Compound; System; Method; Remark; Free-surface segregation energy from a substitutional site in bulk MoSi2 (negative if bound) (solute on the TaN fracture surface) [eV]
P in place of Mo at the MoSi₂(110) (tetragonal) / TaN(0001) (WC-type, N-terminated) coincidence interface; one impurity atom per 0.71 nm², near-coincidence match of 4:9 surface cells, in-plane rotation 0.1°, misfit accommodated by straining TaN 2.8% and 2.5%; r2SCAN meta-GGA; "not checked against measurements; an idealized interface, with no sites tried inside the TaN; the host has moments that may be an artifact; the fracture surfaces are metastable"; -7.50